Computed values

DFT-r2SCAN gives HfNb2Zn6 (R-3m) a mean atoms-in-molecules (AIM) charge on Hf of 1.40 e, a mean atoms-in-molecules (AIM) charge on Nb of 0.82 e and a mean atoms-in-molecules (AIM) charge on Zn of -0.51 e.
DFT-r2SCAN gives tetragonal RuSbO₄ (I4₁md) a mean atoms-in-molecules (AIM) charge on Ru of 1.65 e, a mean atoms-in-molecules (AIM) charge on Sb of 3.01 e and a mean atoms-in-molecules (AIM) charge on O of -1.16 e.
DFT-r2SCAN predicts that orthorhombic Ca₂Pd₂Al (Fdd2) has a mean atoms-in-molecules (AIM) charge on Ca of 1.36 e, a mean atoms-in-molecules (AIM) charge on Pd of -1.83 e and a mean atoms-in-molecules (AIM) charge on Al of 0.93 e.
DFT-r2SCAN gives CsCO3 (P21/c) a mean atoms-in-molecules (AIM) charge on Cs of 0.92 e, a mean atoms-in-molecules (AIM) charge on C of 2.30 e and a mean atoms-in-molecules (AIM) charge on O of -1.07 e.
DFT-r2SCAN gives orthorhombic Ta₆Rh₅Pt (Immm) a mean atoms-in-molecules (AIM) charge on Ta of 1.09 e, a mean atoms-in-molecules (AIM) charge on Rh of -1.03 e and a mean atoms-in-molecules (AIM) charge on Pt of -1.42 e.
r2SCAN+U predicts that orthorhombic Y₃WO₇ (Cmcm) has a mean atoms-in-molecules (AIM) charge on Y of 2.26 e, a mean atoms-in-molecules (AIM) charge on W of 2.90 e and a mean atoms-in-molecules (AIM) charge on O of -1.38 e.
DFT-r2SCAN predicts that tetragonal TaAu₅ (P4/mmm) has a mean atoms-in-molecules (AIM) charge on Ta of 1.25 e and a mean atoms-in-molecules (AIM) charge on Au of -0.25 e.
r2SCAN+U+rVV10 gives orthorhombic Ag₂MnBr₆ (Pnnm) a mean atoms-in-molecules (AIM) charge on Ag of 0.66 e, a mean atoms-in-molecules (AIM) charge on Mn of 1.38 e and a mean atoms-in-molecules (AIM) charge on Br of -0.45 e.